Simulation summary

Formula & Space group & System & Functional & Remark & Result \\
\hline
CaVO2(10-14) & #166 & CaVO2-terminated, with CaVO2 beneath & r2SCAN+U & - & local moment on the vanadium atoms nearest the surface 2.17 Bohr magnetons \\
UFe2Si2(103) & #139 & Fe-terminated, with Si beneath & r²SCAN & - & local moment on the iron atoms nearest the surface 2.47 Bohr magnetons; local moment on the uranium atoms nearest the surface 2.28 Bohr magnetons \\
CrN(111) & #63 & terminated by half a plane of Cr, with N beneath & r²SCAN & - & local moment on the chromium atoms nearest the surface 2.04 Bohr magnetons \\
C20H28CoNa2O26 & P-1 & (110) surface, ending in HO3 over CH5O & r2SCAN+U+rVV10 & - & local moment on the cobalt atoms nearest the surface 2.63 Bohr magnetons \\
MnTa2Te6(20-1) & #12 & Te-terminated, with 2 Te beneath & r2SCAN+rVV10 & - & local moment on the manganese atoms nearest the surface 3.54 Bohr magnetons \\
Y2Ti3Si4(010) & #14 & YTi-terminated, with Si beneath & r²SCAN & - & local moment on the titanium atoms nearest the surface 0.89 Bohr magnetons \\
Fe4Al3Ge(110) & #123 & Fe4Al3Ge-terminated, with Fe4Al3Ge beneath & r²SCAN & - & local moment on the iron atoms nearest the surface 2.60 Bohr magnetons \\
ScCrC2 & P63/mmc & (10-12) surface, ending in C over Cr & r²SCAN & - & local moment on the chromium atoms nearest the surface 2.31 Bohr magnetons \\
FeCo3(102) & #123 & FeCo3-terminated, with FeCo3 beneath & r²SCAN & - & local moment on the cobalt atoms nearest the surface 1.98 Bohr magnetons; local moment on the iron atoms nearest the surface 3.07 Bohr magnetons \\
Rb3Mn2Cl7(001) & #139 & Cl-terminated, with Rb beneath & r2SCAN+U+rVV10 & - & local moment on the manganese atoms nearest the surface 4.43 Bohr magnetons \\
FeAlF5(010) & #71 & F-terminated, with FeAlF3 beneath & r2SCAN+U & - & local moment on the iron atoms nearest the surface 3.38 Bohr magnetons \\
GdRhSi(101) & #62 & Gd2Si-terminated, with Rh beneath & r²SCAN & - & local moment on the gadolinium atoms nearest the surface 7.11 Bohr magnetons \\
Ba2SmReO6(110) & #225 & terminated by 2 O, with Ba2SmReO2 beneath & r²SCAN & 4f moments left out & local moment on the rhenium atoms nearest the surface 0.37 Bohr magnetons \\
Chevrel-phase YbMo6S8(01-12) & - & S-terminated, with half a plane of S and Mo beneath & r²SCAN & - & local moment on the ytterbium atoms nearest the surface 0.29 Bohr magnetons \\
SrAg2MnV2O8(001) & #15 & terminated by half a plane of SrO2, with V beneath & r2SCAN+U & - & local moment on the manganese atoms nearest the surface 4.17 Bohr magnetons \\
Ni3Pd2(01-12) & #166 & Pd-terminated, with Ni beneath & r²SCAN & - & local moment on the nickel atoms nearest the surface 1.11 Bohr magnetons \\
CaFe2Sb2(PO4)6(0001) & #148 & Fe-terminated, with 3 O beneath & r2SCAN+U & - & local moment on the iron atoms nearest the surface 3.80 Bohr magnetons \\
Sr4Ru3O10(100) & #64 & O-terminated, with Sr beneath & r²SCAN & - & local moment on the ruthenium atoms nearest the surface 1.10 Bohr magnetons \\
YbPtSb(100) & #216 & terminated by half a plane of Pt, with YbSb beneath & r²SCAN & - & local moment on the ytterbium atoms nearest the surface 0.38 Bohr magnetons \\
MgCo2Si(110) & #123 & MgCo2Si-terminated, with MgCo2Si beneath & r²SCAN & - & local moment on the cobalt atoms nearest the surface 1.22 Bohr magnetons \\
SrMn(SeO3)2 & P21/c & (001) surface, ending in MnSeO over half a plane of O, half a plane of O and O & r2SCAN+U & - & local moment on the manganese atoms nearest the surface 4.08 Bohr magnetons \\
V3Sn(111) & #223 & terminated by half a plane of V, with Sn beneath & r²SCAN & - & local moment on the vanadium atoms nearest the surface 2.13 Bohr magnetons \\
Cs2CoO3(010) & #64 & Cs-terminated, with O beneath & r2SCAN+U & - & local moment on the oxygen atoms nearest the surface 0.49 Bohr magnetons; local moment on the cobalt atoms nearest the surface 2.84 Bohr magnetons \\
NiPt & R-3m & (01-12) surface, ending in NiPt over NiPt & r²SCAN & - & local moment on the nickel atoms nearest the surface 1.08 Bohr magnetons \\
La2NiIrO6(010) & #14 & terminated by 2 O, with La beneath & r²SCAN & - & local moment on the nickel atoms nearest the surface 1.55 Bohr magnetons; local moment on the iridium atoms nearest the surface 0.45 Bohr magnetons \\
Mn2Co21B6(100) & #225 & terminated by half a plane of Mn, with B beneath & r²SCAN & - & local moment on the manganese atoms nearest the surface 3.87 Bohr magnetons; local moment on the cobalt atoms nearest the surface 1.91 Bohr magnetons \\
tetragonal CuCr2O4(110) & #141 & terminated by half a plane of Cu, with 2 O beneath & r²SCAN & - & local moment on the copper atoms nearest the surface 0.01 Bohr magnetons \\
BaCo(SeO3)2 & Pnma & (100) surface, ending in SeO2 over O & r2SCAN+U & - & local moment on the cobalt atoms nearest the surface 2.56 Bohr magnetons \\
MgTi5O10(001) & #11 & terminated by 2 O, with O beneath & r²SCAN & - & local moment on the titanium atoms nearest the surface 0.59 Bohr magnetons \\
MnIr8(100) & #139 & terminated by half a plane of MnIr2, with 3 Ir beneath & r²SCAN & - & local moment on the manganese atoms nearest the surface 4.07 Bohr magnetons; local moment on the iridium atoms nearest the surface 0.24 Bohr magnetons \\
Nb2Cr2C3(31-1) & #12 & Cr-terminated, with Nb2C3 beneath & r²SCAN & - & local moment on the chromium atoms nearest the surface 2.07 Bohr magnetons \\
MnAu2(001) & #139 & Au-terminated, with Mn beneath & r²SCAN & - & local moment on the manganese atoms nearest the surface 4.27 Bohr magnetons \\